Ir, neutral Ir interstitial (Ir_i), 27 atoms/cell; TPSS; density of states within about 0.4 eV of the Fermi energy 0.946 states/eV per atom
Ag1 Au6 V1 [P4/mmm, tetragonal], neutral Au antisite on the vanadium site (Au_V), supercell size: 32 atoms, reference: pure elements; r2SCAN+rVV10 (remark: doubtful: it includes the strain energy of another functional's geometry); defect formation enthalpy ΔHf 0.01 eV
BaCa3Ge2 [Pmc21], (110) surface, 8.6 Å film; hybrid DFT (HSE06); computed E_gap 0.47 eV
Bi1 Ga1 Se3 [P21/m, monoclinic], (010) surface plane, t_film = 11.7 Å; SOGGA; VBM depth below vacuum 5.44 eV
Ga1 Mn1 Ni1 Pd1 [I-4m2, tetragonal], (100) surface plane, t_film = 9.5 Å; DFT (r2SCAN); density of states within about 0.2 eV of the Fermi energy 0.526 states/eV per atom; spin polarization near EF -15.32 %; largest on-site spin moment 4.367 μB
NaAg2BiBr6 [R3], Pt substituting for Na, 1 in 4; hybrid DFT (HSE06); computed largest energy gap near the Fermi level 0.638 eV; computed energy gap between occupied and unoccupied states 0.000 eV
Fe7 Mn1 Ni3 Pt3 [P4mm, tetragonal]; DFT (PBEsol) (remark: doubtful: the cell is unstable against strain in DFT); elastic tensor component C11 190.9 GPa; elastic tensor component C12 -139.9 GPa; elastic tensor component C13 108.9 GPa; elastic tensor component C33 273.0 GPa; elastic tensor component C44 125.3 GPa
Co4 Ta5 W1 [P4/mmm, tetragonal]; EAM (force field); V/N 14.8 Å³ per atom